The band of the bend of OH bonded to Si (mixed with the Si-O stretch of OH bonded to Si; the higher in wavenumber of 2 such; one mode per cell) at the reacting site after the step La-O-H* + HfCl4 → La-O-HfCl3* + HCl (earlier: LaCp3 binds at O-H and loses Cp as CpH, then H2O replaces the grafted group's Cp with OH, releasing CpH (twice)) on α-cristobalite SiO₂(101) surface with 4.9 single silanol groups per nm² (1.6 nm² cell) was studied in r2SCAN+rVV10 (remark: such values missed their lab check in r2SCAN+rVV10; the product may have lower forms), where its harmonic wavenumber equals 968 cm-1.